First-principles data

At the RPBE ΔSCF on r²SCAN+rVV10 geometries level, a surface Ru atom (bonded to H, 6 Al and 4 Ru; level with the adsorbate-free surface's top heavy atom) beside reacted dicobalt hexacarbonyl tert-butylacetylene (split into C10H9Co2O4 (on Al and Ru), 2 × CO (on Ru) and H (on Ru)) on bare RuAl (110) substrate (θ = 1.00 nm⁻²) (remark: its lab check passed, but had no case like this; other products may be lower) shows a Ru 3d5/2 CLS relative to the substrate component of -0.10 eV.